Computed values

With r2SCAN meta-GGA, we obtain for PtPdNi2Mn in P21/m a magnetisation of 1.08 T and a spin polarisation at Fermi level of -60 %. Calculations on NiRbFr2F6 in I4/mmm with r²SCAN+U yield a magnetisation of 0.060 T. With r²SCAN+U, we obtain for HfCeF7 in P21 a magnetisation of 0.076 T. With r²SCAN+U, we obtain for FeCu3Rb2F12 in C2/m a magnetisation of 0.13 T and a spin polarisation at Fermi level of 100 %.